Calculated properties

1. Cs2PbSnI6 in P4/m, -3.6% biaxial strain in the (001) plane: PBEsol lattice parameter along the a axis 8.252 angstrom, cell length c 6.429 angstrom, crystallographic density D_x 5.133 g cm⁻³, average nearest-neighbor distance 3.223 angstrom, shortest Cs–neighbor distance in the first coordination shell 3.793 angstrom, distance from cesium to the furthest atom in its first coordination sphere 4.126 angstrom
2. InGaSe2, sheet, +4% biaxial strain in its plane: MACE-MPA-0 (machine-learned potential) (remark: without LO-TO splitting) highest Γ-point phonon frequency 231 cm^-1